α-cristobalite SiO2(101) with 4.9 Q3 silanols (single Si-OH) per nm², reaction O-Hf(NEtMe)3* + glycol → O-Hf(NEtMe)2(OCH2CH2OH)* + HNEtMe (co-reactant's ligand exchange; following O-H* + Hf(NEtMe)4 → O-Hf(NEtMe)3* + HNEtMe; the grafted Hf is bonded to one O and one OH of the surface), lateral cell area of 1.63 nm²
functional: RPBE//r²SCAN+rVV10
remark: r2SCAN+rVV10 missed its lab check on barriers
activation barrier relative to the adsorbed state: 0.41 eV
transition-state energy relative to the separated reactants: 0.45 eV
reverse reaction barrier relative to the adsorbed product state: 1.53 eV
overall reaction barrier, maximum energy rise from any state to a subsequent state, including product desorption: 0.45 eV

(111) surface of silicon with one H atop every top-layer Si atom, etch step (*Si)SiCl3 + HCl(g) → *SiH + SiCl4(g) (HCl breaking the last Si-Si back bond; once the site has reacted with 2 HCl), A = 1.15 nm² per surface cell
functional: HSE06-D3(BJ)//r²SCAN+rVV10
remark: r2SCAN+rVV10 missed its lab check on barriers; a higher saddle may lie on the way; other bonds change too
activation barrier relative to the adsorbed state: 1.86 eV
transition-state energy relative to the separated reactants: 1.65 eV
activation energy of the reverse reaction, measured from the adsorbed products: 2.37 eV
overall activation energy with desorption included, taken as the largest climb from any state to a later one: 1.86 eV